KGdP4O12 (C2/c) was studied in DFT (r2SCAN), where its vib. free energy (50 K) equals 94 meV/atom, its vib. free energy (100 K) equals 92 meV/atom, its vib. free energy (200 K) equals 83 meV/atom, its vib. free energy (298 K) equals 68 meV/atom, its vib. free energy (600 K) equals -9 meV/atom and its vib. free energy (1000 K) equals -163 meV/atom.
B19 TiAu (Pmma) was studied in DFT (r2SCAN), where its vib. free energy (50 K) equals 25 meV/atom, its vib. free energy (100 K) equals 20 meV/atom, its vib. free energy (200 K) equals -2 meV/atom, its vib. free energy (298 K) equals -36 meV/atom, its vib. free energy (600 K) equals -184 meV/atom and its vib. free energy (1000 K) equals -440 meV/atom.
Within r²SCAN+rVV10, CuAuIn2Te4 (I-42m) is found to have a vib. free energy (50 K) of 18 meV/atom, a vib. free energy (100 K) of 10 meV/atom, a vib. free energy (200 K) of -22 meV/atom, a vib. free energy (298 K) of -64 meV/atom, a vib. free energy (600 K) of -239 meV/atom and a vib. free energy (1000 K) of -532 meV/atom.
Within DFT (r2SCAN), MgZrO3 (R3c) is found to have a vib. free energy (50 K) of 69 meV/atom, a vib. free energy (100 K) of 68 meV/atom, a vib. free energy (200 K) of 61 meV/atom, a vib. free energy (298 K) of 48 meV/atom, a vib. free energy (600 K) of -30 meV/atom and a vib. free energy (1000 K) of -188 meV/atom.
Ti2GeSi3 (C222_1) was studied in DFT (r2SCAN), where its vib. free energy (50 K) equals 47 meV/atom, its vib. free energy (100 K) equals 46 meV/atom, its vib. free energy (200 K) equals 36 meV/atom, its vib. free energy (298 K) equals 17 meV/atom, its vib. free energy (600 K) equals -83 meV/atom and its vib. free energy (1000 K) equals -273 meV/atom.
Within DFT (r2SCAN), BaNb7O9 (P4/mmm) is found to have a vib. free energy (50 K) of 60 meV/atom, a vib. free energy (100 K) of 58 meV/atom, a vib. free energy (200 K) of 49 meV/atom, a vib. free energy (298 K) of 32 meV/atom, a vib. free energy (600 K) of -58 meV/atom and a vib. free energy (1000 K) of -234 meV/atom.
ScWMoO6 (P-31c) was studied in r²SCAN+U, where its vib. free energy (50 K) equals 71 meV/atom, its vib. free energy (100 K) equals 70 meV/atom, its vib. free energy (200 K) equals 63 meV/atom, its vib. free energy (298 K) equals 49 meV/atom, its vib. free energy (600 K) equals -30 meV/atom and its vib. free energy (1000 K) equals -189 meV/atom.
Within DFT (r2SCAN), higher manganese silicide Mn4Si7 is found to have a vib. free energy (50 K) of 59 meV/atom, a vib. free energy (100 K) of 58 meV/atom, a vib. free energy (200 K) of 50 meV/atom, a vib. free energy (298 K) of 35 meV/atom, a vib. free energy (600 K) of -51 meV/atom and a vib. free energy (1000 K) of -222 meV/atom.